DFT results

interstitial O near the a-HfO₂/a-SiO₂ interface, 1.8 Å into the amorphous HfO2 from interface 2, bonded to 4 Hf at charge +2, bonded to 2 Hf + 1 Si at charge -2 | DFT-HSE06 (remark: one site in one model; includes a wider rearrangement of the stack; the defect moves or rebonds away from this site; not converged with the cell's size; this method missed its lab check) | transition level above valence band of amorphous HfO2 (+2/0) 1.31 eV | transition level below conduction band of amorphous HfO2 (+2/0) 4.24 eV | transition level above valence band of amorphous SiO2 (+2/0) 1.81 eV | transition level below conduction band of amorphous SiO2 (+2/0) 5.67 eV